First-principles data

Compound; Case; Functional; Remark; Formation energy in charge state +1 [eV]
chlorine substituting for oxygen in amorphous InGaZnO4 generated with a cooling rate of 3 K/ps; O site originally coordinated by Zn (1.99 Å) and two In (2.03, 2.05 Å), E_F at the CBM, referenced to ½Cl2 and ½O2; HSE; "a learned potential made the glass; not checked against measurements; one site in one model"; 1.31